## GeHfO₃ (112̄0) in R3m, 11.5 Å film
sX-LDA results
calculated lowest direct band-gap energy E_dir: 3.532 eV

## Cd2HgTe3, (100) film, about 14 Å thick ({11-20} on the underlying hexagonal axes), with S for the outermost Te
hybrid DFT (HSE06) results
calculated lowest direct band-gap energy E_dir: 1.606 eV

## YInSnBr₆ (112̄0) in P312, 7.4 Å film
hybrid DFT (HSE06) results
calculated lowest direct band-gap energy E_dir: 3.778 eV

## NaLi₄NBr₂ (112̄0) in R3̄m, 9.5 Å film
hybrid DFT (HSE06) results
calculated lowest direct band-gap energy E_dir: 2.135 eV

## Cs₂ThCl₆ (111) in Fm3̄m, 18.5 Å film
HSEsol results
calculated lowest direct band-gap energy E_dir: 6.545 eV

## KBiSSe (112̄0) in R3m, 8.3 Å film
hybrid DFT (HSE06) results
calculated lowest direct band-gap energy E_dir: 2.643 eV

## Ba₂Zn₂PAsO (010) in Cm, 10.1 Å film
DFT (r2SCAN) results
calculated lowest direct band-gap energy E_dir: 1.254 eV

## AgCrO3F in C2/m, sheet, 1 layer
HSE06+D3 results
calculated lowest direct band-gap energy E_dir: 3.313 eV